First-principles data

Q: What does r2SCAN+rVV10 with HSE06 band edges give for the Ru (0001)/HfO2 (−111) (baddeleyite type) interface?
A: The barrier height ΦBn is 2.29 eV.

Task: estimate the r2SCAN+rVV10 result for the Nb (110)/In2O3 (110) interface.
Answer: closest atomic contact across the interface 1.92 Å and interfacial dipole 0.658 eV

Task: estimate the DFT-r2SCAN result for Pt2Si on Si(001).
Answer: interface energy 0.637 J/m²

Task: estimate the HSE06+SOC result for the junction between Zn0.6875Cd0.3125S0.375Se0.4375Te0.1875 and ZnxCd1−xSe (x = 0.5) grown on Zn0.75Cd0.25Se(001).
Answer: CBO (second layer − the first layer) -0.205 eV, VBO (first layer − the second layer) 0.164 eV, calculated energy gap of the first layer 1.77 eV and calculated energy gap of the second layer 1.73 eV

Q: What does r2SCAN+rVV10 give for the Rh (111)/VH2 (111) interface?
A: The interfacial work of separation is 3.48 J/m², the closest atomic contact across the interface is 1.88 Å and the ΔΦ (film relative to the substrate) is 0.783 eV.

Task: estimate the r2SCAN+rVV10 with HSE06 band edges result for WS2 (0001) deposited on NaBr (110), coincidence cell 2.
Answer: VBO (film − the substrate) 1.30 eV and CBO (film − the substrate) -2.53 eV

Q: What does r2SCAN+rVV10 give for the Os (0001)/rock salt-type TiN (110) interface?
A: The interfacial work of separation is 4.16 J/m², the effective work of adhesion min(W_sep, 2γ_metal) is 4.16 J/m², the θc is 81.8 degrees and the equilibrium interface separation deq is 2.11 Å.

Q: What does DFT-r2SCAN give for Ni7PtSi8 (P-1)?
A: The incompressibility is 182 GPa.

Q: What does r2SCAN+rVV10 give for the NiSi (111)/Ba2PCl (0001) interface?
A: The closest atomic contact across the interface is 2.21 Å and the interfacial dipole is 0.513 eV.

Task: estimate the DFT-r2SCAN result for tantalum digermanide (P6_222).
Answer: incompressibility 164 GPa

Task: estimate the r2SCAN+rVV10 result for the TiSi (110)/V3B2 (110) interface.
Answer: interfacial work of separation 4.24 J/m², closest atomic contact across the interface 2.07 Å and ΔΦ (film relative to the substrate) -1.23 eV

Q: What does DFT-r2SCAN give for Mo3Ti on amorphous HfO2 (remark: a learned potential made the glass)?
A: The vacuum WF of the gate electrode with the dielectric removed is 3.88 eV and the ideal work of separation with unrelaxed surfaces is 3.01 J/m².

Task: estimate the r2SCAN+rVV10 with HSE06 band edges result for HfS2 (0001) deposited on GaGeTe (0001).
Answer: VBO (film − the substrate) -1.35 eV and CBO (film − the substrate) -0.308 eV

Task: estimate the r2SCAN+rVV10 with HSE06 band edges result for SiC2N4 (110) contacted by Hf3Si2 (100) (remark: this method failed a lab check: a barrier's change between two metals on one substrate).
Answer: barrier height ΦBn 2.38 eV and barrier height ΦBp 3.18 eV

Task: estimate the r2SCAN+rVV10 result for the W2C (010)/Pt5Se4 (10-2) interface.
Answer: interfacial work of separation 2.74 J/m² and closest atomic contact across the interface 2.01 Å

Task: estimate the r2SCAN+rVV10 result for P42/mnm GeO2(100) on P42/nmc ZrO2(100).
Answer: interfacial work of separation 1.27 J/m², closest atomic contact across the interface 1.78 Å and interfacial dipole 2.21 eV

Q: What does r2SCAN+rVV10 give for the VTc (100)/AgTaF6 (001) interface (remark: this method failed a lab check: work of separation)?
A: The interfacial work of separation is 1.80 J/m².

Q: What does r2SCAN+rVV10 give for Im-3m V(100) on Pm-3m NdCd(100)?
A: The interfacial work of separation is 2.49 J/m², the closest atomic contact across the interface is 2.78 Å and the ΔΦ (film relative to the substrate) is 0.854 eV.

Task: estimate the r2SCAN+rVV10 with HSE06 band edges result for monolayer phosphorene on V(100) (remark: the sheet didn't stay whole; this method failed a lab check: a barrier's change between two contacts, against spectra).
Answer: barrier height ΦBn 1.22 eV and barrier height ΦBp 0.298 eV

Task: estimate the r2SCAN+rVV10 result for Fd-3m C(111) on P63mc GaN(0001)B, fit 4.
Answer: closest atomic contact across the interface 1.50 Å

Q: What does r2SCAN+rVV10 give for P42/nmc ZrO2(100) on P63/m Ca5P3O12F(11-20)?
A: The interfacial work of separation is 1.15 J/m², the closest atomic contact across the interface is 2.13 Å and the interfacial dipole is 0.671 eV.

Q: What does r2SCAN+rVV10 give for the YB2 (10-11)/TiSi (110) interface, coincidence cell 3?
A: The interfacial work of separation is 2.53 J/m², the closest atomic contact across the interface is 1.99 Å and the ΔΦ (film relative to the substrate) is -1.17 eV.

Q: What does r2SCAN+rVV10 give for the Al (111)/Te2O5 (001) interface?
A: The closest atomic contact across the interface is 1.80 Å and the interfacial dipole is -1.89 eV.

Task: estimate the r2SCAN+rVV10 result for the Pt (111)/rock salt-type KBr (001) interface.
Answer: equilibrium interface separation deq 2.84 Å